Calculated properties

MgRhZn (space group I4/mmm); HSE06; calculated band-gap energy 0.00 eV
ordered CdS0.2Te0.8(100) surface (space group Imm2), 9.0 Å thick film; HSE06; calculated band-gap energy 2.25 eV
Hf2Ta2C3 (space group C2/m); HSE06; calculated band-gap energy 0.00 eV
SbSc2Se(001) surface (space group Pnma), 20.2 Å thick film; r2SCAN; calculated band-gap energy 0.00 eV
ordered Ga0.5In0.5As (space group Pmc21); GW (G0W0 from r2SCAN); calculated band-gap energy 0.76 eV [expt.: Ga0.5In0.5As (alloy, F-43m): band gap = 0.72 eV (polycrystal, 300 K, direct, n = 5e16 to 2.5e18 cm-3, photoconductivity)]
Ba6O5F (space group C2/m), (010) surface, 17.4 Å film; HISS; calculated band-gap energy 0.00 eV
BaBi2SSr3 (space group I4mm); HSE06; calculated band-gap energy 1.03 eV
Al5Cu4Rh, (110) thin film, thickness ≈ 9 Å, indexed as {310} in the underlying cubic cell, Co substituted for the outermost Cu; HSEsol; calculated band-gap energy 0.00 eV
Ba4Mg5Y (space group P4/mmm); HSE06; calculated band-gap energy 0.00 eV
Ga3Pt3Sc (space group R-3); HISS; calculated band-gap energy 0.00 eV
sodium monophosphide, (001) thin film, ≈10-Å-thick layer; HSE06; calculated band-gap energy 1.71 eV
Ag2InMg(110) surface (space group Fm-3m), 4.7 Å thick film; MS-B86bl; calculated band-gap energy 0.00 eV
IrY5Zn4(110) surface (space group P4/mmm), 7.4 Å thick film; r2SCAN+SOC; calculated band-gap energy 0.00 eV
ordered CoIn0.2Al0.8(101) surface (space group P4/mmm), 5.6 Å thick film; HSE06; calculated band-gap energy 0.00 eV
GaNaSi (space group P63/mmc); r2SCAN; calculated band-gap energy 0.44 eV
AsScY(100) surface (space group P4/nmm), 6.1 Å thick film; HSE06; calculated band-gap energy 0.00 eV